{"compound": "VRuSi", "space_group": "P-62m, No. 189", "method": "PET-OMat-S (machine-learned potential)", "ΔE_f [eV/atom]": -0.49}